r2SCAN meta-GGA gives missing O atom with H added, near the boundary of amorphous HfO₂ on amorphous InGaZnO₄ (6.3 Å into the amorphous InGaZnO4 from interface 1) (remark: one site in one model; shallow levels aren't counted; the passivant doesn't stay bonded at the defect; includes a wider rearrangement of the stack; its depth differs with its charge) a stable charge across the gap of amorphous InGaZnO4 of 3 e. r2SCAN meta-GGA gives C_O with added F near the a-SiO₂/a-InGaZnO₄ interface (1.7 Å into the amorphous InGaZnO4 from interface 1) (remark: one site in one model; shallow levels aren't counted; includes a wider rearrangement of the stack) a stable charge across the gap of amorphous InGaZnO4 of 5 e.